When a Ga atom (bonded to 4 O; 3.80 Å from the defect) at an O vacancy holding two H (charge +2; as one H on metal and a hydroxyl; the missing O was bonded to 2 Ga and 1 Zn; nearest metals Ga at 1.8 Å, Ga at 2.1 Å, Zn at 2.5 Å, Ga at 2.9 Å and Ga at 3.1 Å) in Ga-Zn-O in the amorphous phase (Ga:Zn at. ratio 5:1) is calculated with HSE06 on r²SCAN geometries (remark: such values missed their lab check; a learned potential made the glass), the NQCC C_Q for Ga-71 is -8.2 MHz.
When the band of the O-H stretch of hydrogen-bonded OH bonded to two Hf (the lower in wavenumber of 2 such; one mode per cell) at the reacting site after the step O-H* + MoOCl4 → O-MoOCl3* + HCl on OH-covered monoclinic HfO2(-111) (2.3 terminal OH nm⁻², 2.3 bridging OH nm⁻²) (1.3 nm² surface cell) is calculated with r²SCAN+rVV10 (remark: other bonds also changed, which the equation doesn't show; the product may have lower forms), the mean bond length ⟨r⟩ of the stretching bonds is 0.980 Å, the axial component of the bond's Cartesian interatomic force constant is 39.5 eV/Å² and the H···O H-bond distance is 1.68 Å.
When the reaction La(OH)2* + Cl* → La vacancy + LaCl(OH)2(g) at a top La atom (originally bonded to 8 Cl) on (10-10)-oriented LaCl3 surface (1.96 nm² supercell) is calculated with HSE06-D3(BJ)//r²SCAN+rVV10 (remark: not checked against measurements), the energy required for desorption of the etch product is 5.46 eV.
We ran DFT-LDA on tetragonal (P42/nmc) Hf0.5Zr0.5O2 with C on 1.56% of the anion sites and compensating vacancies on 1.56% of the O sites (stress-free, one quasi-random Hf16Zr16CO62 cell) (remark: not checked against measurements) and found that its pseudocubic lattice parameter, shortest axis is 5.027 Å, its intermediate pseudocubic lattice constant is 5.027 Å and its largest pseudocubic lattice parameter is 5.090 Å.
When the reaction Hf(HN(CH3)2)(N(CH3)2)2(NH2)* → Hf(N(CH3)2)2(NH2)* + HN(CH3)2* on Hf/N-terminated HfN(100) is calculated with harmonic transition-state theory on rev-vdW-DF2 (remark: this method missed its lab check on barriers; the barrier may be far too high, as the top wasn't joined to the reactant; no saddle, as the path falls straight to the products), the decadic logarithm of the forward rate coefficient in s⁻¹ at 200 °C is 6.8, the decadic logarithm of the forward rate coefficient in s⁻¹ at 300 °C is 8.2, the decadic logarithm of the forward rate coefficient in s⁻¹ at 400 °C is 9.1 and the log10 of the backward rate constant in site⁻¹ s⁻¹ at 300 °C and unit coverages is 7.4.
We ran CCSD(T)//ωB97X-D3(BJ) on the gas-phase dissociative electron attachment e⁻ + AlMe3(PMe3) → AlMe3⁻ + PMe3 (remark: not checked against measurements) and found that its thermodynamic threshold energy at 0 K is 0.95 eV.
When the reaction HCl(g) → HCl(surface, split or whole) on bixbyite-type Y2O3(111) with 9.3 HCl per nm² adsorbed on the clean surface (1.94 nm² supercell) is calculated with HSE06//r²SCAN+rVV10 (remark: not checked against measurements; a rebuilt layer, which a real surface needn't reach), the coverage-averaged reaction energy, 6.2 nm⁻² → this coverage is -0.69 eV.
We ran HSE on a Ga_SnV_S defect pair in a free-standing 1T-SnS2 monolayer (remark: such values missed their lab check) and found that its E(+/0) - E_VBM is 1.85 eV, its E_CBM - E(+/0) is 0.68 eV, its (+1/0) charge transition level relative to the vacuum level is -5.60 eV, its E(0/−) - E_VBM is 2.12 eV, its E_CBM - E(0/−) is 0.40 eV and its (0/-1) charge transition level relative to the vacuum level is -5.32 eV.
When the reaction NH2* → NH* + H* on Ru/Si-terminated CsCl-type RuSi(110) precovered with 14.4 Si per nm² (supercell area of 0.97 nm²) is calculated with RPBE//rev-vdW-DF2 (remark: the surface itself rearranges), the activation energy (Ea) relative to the adsorbed reactant state is 0.93 eV and the activation barrier for the back reaction starting from separately adsorbed products is 1.02 eV.
When a nonpolar o-phase (Pbcn) Hf0.5Zr0.5O2 (100) film with 6 layers of metal ions and vacuum on both sides (cations ordered in alternating Hf and Zr planes, 2 H2O added to each face of the 30 Å² surface cell, Miller indices for a 4.9 × 5.7 × 5.2 Å cell) is calculated with r²SCAN+rVV10 (remark: not checked against measurements; the bare film is only metastable; sensitive to the arrangement of H), the shift in bulk-based ionization potential from the bare-slab value (averaged over both surfaces) is -0.43 eV.
When an ordered monolayer of the carboxylic acid C19H38O2 (R-COOH → RCOO* + ½ H2, R = octadecyl) on bare Pd(111) (5.09 molecules per nm², 1 per cell) is calculated with optB88-vdW on rev-vdW-DF2 geometries (remark: not checked against measurements; r2SCAN+rVV10's magnetism here may be an artefact), the energy of reaction per attached molecule starting from the unfunctionalised substrate and the gas (negative if downhill) is -2.35 eV.
We ran PBEsol ΔSCF on r²SCAN geometries on a Zr atom (bonded to 6 O at 2.04 to 2.26 Å and 1 F at 2.21 Å; bonded to the added F; 3.4 Å into the monoclinic ZrO2(010) from the electrode's outer plane) at interstitial F (2.1 Å into the monoclinic ZrO2(010) from the electrode's outer plane) in a stack of MIM structure with a monoclinic ZrO2(010) dielectric, TiN(001) electrodes and 5.5 × 10¹⁴ cm⁻² of excess O (remark: atoms' shifts narrowly missed their lab check; one small model of the interface; includes a wider rearrangement of the stack; a final state screened by an electron from the metal, up to 1 eV under the poorly screened one; the oxide's binding energies are probably too high) and found that its Zr 3d XPS binding energy difference (solid vs. Fermi level minus gas-phase ZrF4 vs. vacuum level) is -9.16 eV.
When an Au adatom on Zr(0001) is calculated with r²SCAN+rVV10 (remark: this method missed its lab check on barriers; the slab's magnetism may be an artefact), the activation energy for adatom hopping along the easiest direction is 0.148 eV.
When the band of the antisymmetric Ti-O stretch of OH bonded to three Ti (mixed with the antisymmetric Ti-O stretch of O bonded to Mo and three Ti; 5 modes per cell) at the reacting site after the step O-H* + MoO2Cl2 → O-MoO2Cl* + HCl on TiN(111) terminated by a full O layer in the next N positions, with H bound to one O in three (0.9 nm² surface cell) is calculated with rev-vdW-DF2 (remark: not checked against measurements; an idealized termination; the product may have lower forms; less sure, as it couples to atoms that were held), the absolute IR intensity A per cell (E-field perpendicular to the surface) is 0.2 km/mol.
When Re on Sr's site in cubic SrTiO3 (Pm-3m) is calculated with r²SCAN (remark: the spin is unsure), the local magnetic moment on the Re atom in charge state +1, within its PAW sphere is 1.78 Bohr magnetons.
We ran rev-vdW-DF2//r²SCAN+rVV10 on a neutral Ge atom on C's site in bare diamond(001) (2×1) surface (1.01 nm² supercell) (remark: r2SCAN+rVV10 missed its lab check; its electronic state is in doubt) and found that its energy change on moving the atom from the ninth to the second layer is -3.23 eV, its ΔE(9→3) between dimer rows, negative when favorable is -2.50 eV, its E_seg, 9th → 4th layer, between dimer rows (negative if favorable) is -1.83 eV, its energy change on moving the atom from the ninth to the fourth layer, beneath a dimer row is 1.62 eV and its sixth-layer segregation energy, referenced to the ninth layer, negative if favourable is -0.08 eV.